Calculated properties

HSE06 hybrid DFT run on diamond cubic silicon, Si self-interstitial, charge -1, spin 1/2, about C2v symmetry, nucleus: Si with 4 Si at 2.35 to 2.37 Å, 5.25 Å from the atom with the most spin, mean of 4 alike (remark: probably depends on the cell's size; sensitive to the k-mesh) finished: spin-up minus spin-down electron count in the atom's Voronoi cell = 0.017 electrons, atomic s spin population ρ_s (PAW sphere) = 0.001 electrons, net p-electron spin within the atom's projector augmented-wave sphere = 0.004 electrons